First-principles data

Compound	System	Functional	Backward pull on the TiO$_{2}$ unit 8.35 fs into the trajectory [eV/Å]	Backward pull on the TiO$_{2}$ unit 17.23 fs into the trajectory [eV/Å]	Backward pull on the TiO$_{2}$ unit 26.5 fs into the trajectory [eV/Å]	Backward pull on the TiO$_{2}$ unit 36.37 fs into the trajectory [eV/Å]	Backward pull on the TiO$_{2}$ unit 50.58 fs into the trajectory [eV/Å]	Backward pull on the TiO$_{2}$ unit 63.08 fs into the trajectory [eV/Å]
TiN(100) partially O-substituted on the N sublattice at 5.6 per nm², initially bare	recoil ejection of TiO2 from the surface, outward-normal kick to the whole TiO$_{2}$ group incl. shared ligands, 3 Ti-N and 8 O-Ti bonds to the surface, Ti 0.27 Å below the highest atom, 0.71 nm² cell, 0 K, one trajectory, 17.42 eV recoil	r²SCAN molecular dynamics	4.89	5.60	6.39	5.16	1.91	2.68